Task: estimate the HSE12s result for a (001) film of Fe2Pd8Au (about 12 Å thick (on the ordered crystal's own axes), with Pt for the outermost Pd) (remark: doubtful: the cells may be in different spin or electronic states, so their differences needn't come from the stated change).
Answer: total magnetic moment per atom 0.91 μB per atom

Task: estimate the r²SCAN result for a (110)-oriented Fe6PtPdNi2 surface (space group P4mm) (3.7 Å thin film).
Answer: total magnetic moment per atom 2.13 μB per atom